First-principles data

At the PET-MAD-S 1.6 (machine-learned potential) level, SnAlCu6 (Pmm2) shows a bulk modulus of 121 GPa.